Calculated properties

| formula | symmetry | system | measured | functional | remark | result |
|---|---|---|---|---|---|---|
| V5W4Ru | - | (101) film, about 9 Å thick ({510} on the underlying cubic axes), with Ta for the outermost V | - | LDA | - | work function 3.5 eV |
| La3NPBi | P21/m | (001) surface, 9.3 Å film | - | r2SCAN | - | ionization potential 2.8 eV |
| Rb2K2HgP2 | R-3m | Al incorporated on the Hg sublattice, 1 in 4 | - | HSE06 | doubtful | net spin moment of the cell 1 μB |
| ScAsTe(100) surface | P4/nmm | 5.8 Å film | - | HSE12s+SOC | doubtful: this k-mesh is coarse for a metal | work function 4.8 eV |
| Rh4CoNi4 | I4/mmm | - | - | LDA | - | computed band gap 0.0 eV |
| Rb2NaRhCl6 | P-3m1 | - | - | PBEsol | - | bulk modulus 11 GPa |
| ordered CsTiTe0.5Se1.5 | P1 | - | - | PBEsol | - | volume 36 Å³ per atom |
| NaLiZnSe2(010) surface | C2/m | 8.1 Å film | - | optB88-vdW | - | ionization potential 5.1 eV |
| Hf3VC2As2 | P3m1 | neutral vacancy on the Hf sublattice (site 1 of 3), 32-atom cell, from the pure elements | - | r2SCAN | - | defect formation energy 5.2 eV |
| Bi3Sb2Te2 | C2/m | - | - | r2SCAN | - | shortest distance between two atoms 2.892 Å |
| GdNbO4 | P2/c | - | - | HSE06+BSE | doubtful | binding energy of the lowest direct exciton 0.988 eV; refractive index at 589 nm with excitons 2.209 |
| RbPtO6I | P312 | - | - | TM | doubtful | mean electron mass 2.05 electron masses |
| Y5Rh2Pt | Fmmm | neutral vacancy on the Rh sublattice, 32-atom cell | - | HSE06 | - | density of states within about 0.4 eV of the Fermi level 0.694 states/eV per atom |
| Pt5Ni7 | C2/m | (001) surface, 11.0 Å film | - | r2SCAN | doubtful | surface energy 2.4 J/m² |
| Ru2SbAsS2 | P21 | - | - | HSE06 | - | computed band gap 1.8 eV |
| pseudolyonsite (Cu3V2O8) | - | Ag incorporated on the Cu sublattice (site 2 of 2), 1 in 6 | - | r2SCAN | not the ground state | lattice constant a 6.298 Å; lattice constant b 7.981 Å; lattice constant c 6.537 Å; mean distance from the doped site to its 4 nearest neighbours 2.114 Å; change in volume per atom 3.606 % |
| MgPd2Cu(110) surface | Fm-3m | 4.3 Å film | - | EAM (force field) | - | surface energy 0.8 J/m² |
| PbClBr | Pnma | In incorporated on the Pb sublattice, 1 in 8 | - | r2SCAN | - | net spin moment of the cell 1 μB; largest spin moment on one atom 0.379 μB |
| In2Al2As2PSb | Cm | - | - | HSE06 | - | mean distance from As to its 4 nearest neighbours 2.553 Å |
| β-TeO3 | - | Ta incorporated on the Te sublattice, 12.5% Ta | - | PBEsol | doubtful | net spin moment of the cell 0.387 μB; largest spin moment on one atom 0.020 μB |
| monoclinic MgWO4 | - | - | formation enthalpy = -345.2 kcal/mol, or -2.495 eV/atom (298 K) | PBEsol | - | energy of formation -2.5 eV per atom |
| Al4As3P | Pm-3m | - | - | rSCAN | - | volume 18 Å³ per atom |
| WSi2C3 | Imm2 | (010) surface, 4.8 Å film | - | r2SCAN | - | surface energy 1.6 J/m² |
| Sc5Ga2Si | Fmmm | neutral Sc-on-Ga antisite, 32-atom cell | - | r2SCAN+SOC | - | density of states within about 0.4 eV of the Fermi level 0.983 states/eV per atom |
| ScTl2SbTe4 | P2/m | Pb incorporated on the Tl sublattice (site 1 of 2), 1 in 8 | - | r2SCAN+rVV10 | - | computed gap between filled and empty levels 0.000 eV |
| MgYGaS4 | Imma | neutral Mg antisite on the Ga site, 28-atom cell, from the pure elements | - | r2SCAN | - | defect formation energy -0.3 eV |
| CaPt3Si(100) surface | I4mm | 6.0 Å film | - | HSE03 | - | work function 4.1 eV |
| SnC2N2S2 | P-1 | Cl incorporated on the S sublattice (site 1 of 2), 1 in 8 | - | rVV10 | - | net spin moment of the cell 1 μB; largest spin moment on one atom 0.318 μB |
| Ti4InBiN2 | P-6m2 | neutral Bi antisite on the Ti site (site 2 of 2), 32-atom cell | - | mBEEF | - | density of states within about 0.4 eV of the Fermi level 0.600 states/eV per atom |
| Hf3N | P6322 | neutral vacancy on the N sublattice, 24-atom cell, Hf-rich | - | LDA | doubtful: it includes the strain energy of another functional's geometry | defect formation energy 0.5 eV |
| TaRuPt4 | F-43m | - | - | PBEsol | - | net moment 0.2 μB per atom |
| HfRu6Zn | P-6m2 | - | - | PBEsol | - | computed band gap 0.0 eV |